{"formula": "YI3", "sg": "#148", "measured": "density 4.62 g/cm³ (trigonal)", "xc": "r2SCAN+D4", "crystal density [g/cc]": 4.48, "E_hull (compound itself excluded from the hull) [meV atom⁻¹]": -217}
{"formula": "CsRb3Zn2O4", "sg": "Cm", "xc": "r²SCAN", "crystal density [g/cc]": 4.91, "E_hull (compound itself excluded from the hull) [meV atom⁻¹]": 20, "cohesion energy [eV/atom]": 3.13}